First-principles data

formula	system	functional	remark	result
an isolated pair of neutral Ca and Cr atoms	lowest electronic state found, spin-unrestricted	scalar-relativistic CCSD(T)	unlike r2SCAN's	net unpaired electron count at an internuclear distance of 0.9 Å 0.00; net unpaired electron count at an internuclear distance of 1.1 Å 2; net unpaired electron count at an internuclear distance of 1.2 Å 2; net unpaired electron count at an internuclear distance of 1.3 Å 2; net unpaired electron count at an internuclear distance of 1.4 Å 2; net unpaired electron count at an internuclear distance of 1.5 Å 2
heavily doped Ge (Fd-3m) with In substituting for 1.85% of the host atoms (8.1×10²⁰ cm⁻³)	periodically repeated neutral dopants, lattice constants fixed at the undoped r2SCAN values	DFT-r2SCAN	not checked against measurements	computed strain-induced band-gap shift (dopant lattice strain only) -0.031 eV